ordered MoS₁.₅Te₀.₅ (space group P3m1, no. 156), neutral antisite molybdenum on the tellurium sublattice (Mo_Te), 24-atom supercell, referenced to the pure elements by r2SCAN+rVV10 -> defect formation energy 3.51 eV
ordered Ge₀.₄Si₀.₆ (space group Imm2, no. 44), neutral silicon monovacancy (V_Si) (site 1 of 6), 30-atom simulation cell, Ge-rich chemical potentials by MACE-MPA-0 (machine-learned potential) -> defect formation energy 2.81 eV
W₂MoN₃ (space group P-6m2, no. 187), neutral carbon interstitial defect (Cᵢ), 24-atom supercell, referenced to the pure elements by LDA -> defect formation energy 3.56 eV
WMoS2Se2 (space group P1), neutral Se vacancy (site 2 of 4), 24-atom cell, from the pure elements by MACE-MPA-0+D3(BJ) (machine-learned potential) -> defect formation energy 2.86 eV
Nb2CN (space group P3m1), neutral C vacancy, 36-atom cell, from the pure elements by PBE -> defect formation energy 0.58 eV
lacunar spinel GaTa₄Se₈, neutral antisite gallium on the selenium sublattice (Ga_Se) (3-fold site), 26-atom supercell, referenced to the pure elements by SevenNet-l3i5 (machine-learned potential) -> defect formation energy 1.91 eV
CuCr₂S₄ (space group I4₁/amd, no. 141), neutral copper monovacancy (V_Cu), 28-atom supercell, referenced to the pure elements by PBEsol (remark: doubtful: it includes the strain energy of another functional's geometry) -> defect formation energy 1.43 eV
β-BaZn₂As₂ (space group I4/mmm, no. 139), neutral zinc monovacancy (V_Zn), 25-atom supercell, referenced to the pure elements by r²SCAN (remark: doubtful: it includes the strain energy of another functional's geometry) -> defect formation energy 1.47 eV